DFT results

crystal	symmetry	theory	result
Nb₄Co₃	P6/mmm, no. 191	r2SCAN	density 9.028 g/cm³; mean distance to the nearest neighbour 2.541 Å; lattice constant a 4.890 Å; lattice constant c 4.872 Å; mean distance from Nb to its 14 nearest neighbours 2.874 Å
Ba2Ca2MnCoN4	Cm	r2SCAN	density 4.477 g/cm³; mean distance to the nearest neighbour 2.103 Å; lattice constant a 12.35 Å; lattice constant b 4.993 Å; lattice constant c 8.240 Å; β of the conventional cell 130.0 °
Pt₂AsN₃	P2₁, no. 4	PBEsol	density 11.92 g/cm³; mean distance to the nearest neighbour 1.752 Å; lattice constant a 5.110 Å; lattice constant b 5.164 Å; lattice constant c 5.357 Å; β of the conventional cell 91.83 °
Ga₈Al₄AsPSb₁₀	Cm, no. 8	r2SCAN	density 4.946 g/cm³; mean distance to the nearest neighbour 2.591 Å; lattice constant a 42.62 Å; lattice constant b 4.288 Å; lattice constant c 7.421 Å; β of the conventional cell 100.0 °